DFT results

[PBEsol] LaYRhCu (Amm2): density of electronic states g(E) within roughly 0.2 eV on either side of the Fermi level = 0.677 states/eV per atom, average Fermi velocity = 4.017 10⁵ m/s, arithmetic mean of the Voigt and Reuss shear moduli = 25.69 GPa, isotropic Young's modulus in the Voigt–Reuss–Hill (VRH) scheme = 69.56 GPa, orientationally averaged unscreened plasma frequency = 3.954 eV, ⟨ρλ⟩ (orientational average) = 14.28 10⁻¹⁶ Ω m²
[PET-MAD-S 1.6 (machine-learned potential)] WSiC2 (R3m) (remark: without LO-TO splitting): ω_max(Γ) = 789 cm^-1
[HSE12s+SOC] BaInAlGe2 (P3m1): calculated energy gap = 0.00 eV
[N12] PbS2 (I4/mcm), in the PbSe2 lattice (remark: without LO-TO splitting): ω_max(Γ) = 472 cm^-1
[PBEsol] LaCuSi2 (R-3m): volume per atom = 18.4 Å^3/atom
[rVV10] ZnGe3O4 (Pmm2): volume per atom = 15.6 Å^3/atom
[PBEsol] Ti2NAs (R3m): Debye temperature Θ_D from the average sound velocity = 643.4 K
[PET-OMat-S (machine-learned potential)] LaTaO4 (I41/a): lowest zone-centre optic mode frequency (negative when imaginary) = 66.64 cm^-1
[HSE06] LaY3Sb2Se2 (Pm), ε_biax = -0.5% in the (100) plane: volume per atom = 27.7 Å^3/atom
[EAM (force field)] TaMo5 (Cmmm): volume per atom = 15.9 Å^3/atom
[PBEsol] BiSc2AlN4 (Pmmm): lowest zone-centre optic mode frequency (negative when imaginary) = -209.2 cm^-1
[r²SCAN+D3(BJ)-ATM] YIrRh2C (P4/mmm): heat of formation = -0.51 eV/atom